DFT results

When an O vacancy with added Cl near the interface of orthorhombic Hf0.5Zr0.5O2(100) on amorphous Al2O3 (0.0 Å into the amorphous Al2O3 from interface 1) is calculated with DFT-HSE06 (remark: one site in one model; shallow levels aren't counted), the preferred charge state with EF at the top of the valence band of orthorhombic Hf0.5Zr0.5O2 is 3 e and the thermodynamically stable charge state at EF = E_CBM of orthorhombic Hf0.5Zr0.5O2 is -2 e.